Simulation summary

gaseous Ru(NH2), name: amidoruthenium
functional: ωB97M-V//ωB97X-D3(BJ)
remark: a ground state's spin is unsure; spin-contaminated
contribution of ruthenium 5s atomic orbitals to the molecular orbital holding the excess electron in the relaxed anion: 82 %
contribution of ruthenium 4d atomic orbitals to the molecular orbital holding the excess electron in the relaxed anion: 8 %
contribution from outside the free atoms' occupied shells to the extra electron's orbital in the optimised anion: 8 %
root-mean-square orbital radius r$_{rms}$ of the excess electron (relaxed anion): 2.6 angstrom

gaseous RuO2, name: ruthenium dioxide
functional: ωB97M-V//ωB97X-D3(BJ)
contribution of ruthenium 5s atomic orbitals to the molecular orbital holding the excess electron in the relaxed anion: 49 %
contribution of ruthenium 4d atomic orbitals to the molecular orbital holding the excess electron in the relaxed anion: 29 %
contribution of oxygen 2p atomic orbitals to the molecular orbital holding the excess electron in the relaxed anion: 16 %
contribution from outside the free atoms' occupied shells to the extra electron's orbital in the optimised anion: 5 %
root-mean-square orbital radius r$_{rms}$ of the excess electron (relaxed anion): 1.7 angstrom

gaseous Ru(CO), name: carbonylruthenium
functional: ωB97M-V//ωB97X-D3(BJ)
contribution of ruthenium 5s atomic orbitals to the molecular orbital holding the excess electron in the relaxed anion: 74 %
contribution of ruthenium 4d atomic orbitals to the molecular orbital holding the excess electron in the relaxed anion: 24 %
root-mean-square orbital radius r$_{rms}$ of the excess electron (relaxed anion): 2.3 angstrom

gaseous Ru(CO)(NH3), name: ammine(carbonyl)ruthenium
functional: ωB97M-V//ωB97X-D3(BJ)
contribution of ruthenium 5s atomic orbitals to the molecular orbital holding the excess electron in the relaxed anion: 61 %
contribution of ruthenium 4d atomic orbitals to the molecular orbital holding the excess electron in the relaxed anion: 27 %
contribution from outside the free atoms' occupied shells to the extra electron's orbital in the optimised anion: 6 %
root-mean-square orbital radius r$_{rms}$ of the excess electron (relaxed anion): 2.6 angstrom

gaseous Ru(dmbd), name: (2,3-dimethylbutadiene)ruthenium
functional: ωB97M-V//ωB97X-D3(BJ)
contribution of ruthenium 5s atomic orbitals to the molecular orbital holding the excess electron in the relaxed anion: 69 %
contribution of ruthenium 4d atomic orbitals to the molecular orbital holding the excess electron in the relaxed anion: 4 %
contribution from outside the free atoms' occupied shells to the extra electron's orbital in the optimised anion: 20 %
root-mean-square orbital radius r$_{rms}$ of the excess electron (relaxed anion): 2.9 angstrom